Within SCAN, the (110) facet of fcc Ti (10.0 Å slab) is found to have a density of states within about 0.2 eV of the Fermi energy of 1.372 states/eV per atom.
A freestanding sheet of S1 Se3 Sn2 (Cm) (2-layer) was studied in PBE+D3(BJ) (remark: doubtful), where its conduction band minimum below the vacuum level equals 5.2 eV.
Ga2AlP3 (P63mc) was studied in DFT-r2SCAN, where its computed largest spacing between adjacent energy levels near the Fermi level equals 1.778 eV and its computed ε(lowest unoccupied) − ε(highest occupied) equals 1.778 eV.
Within DFT-HSE06, the (100) facet of Mg1 Nb1 O6 Ta1 (P-421m) (9.5 Å slab) is found to have a computed smallest valence-to-conduction band gap at the same k-point of 4.388 eV.